Simulation summary

r2SCAN gives Lu3MgZrN5 (space group Cm) a shear modulus μ of 140 GPa and a Young's modulus (Y) of 335 GPa.